Calculated properties

1. TiSiO4 (F-43m): GGA-PBE min. optical phonon freq. at Γ (imag. as negative) 22.75 cm⁻¹, mean high-frequency relative permittivity 2.600